DFT results

With DFT-HSE06, we obtain for a silicon atom occupying a lanthanum lattice site next to a missing oxygen atom in hexagonal La2O3 (defect charge 0, S = 1/2, O position (4 × La, d_avg = 2.39 Å), ~Cs point symmetry) (remark: this charge is never the stable one) a sum of La atomic spin populations of 0.62 electrons, a sum of O atomic spin populations of 0.36 electrons and a sum of Si atomic spin populations of 0.02 electrons.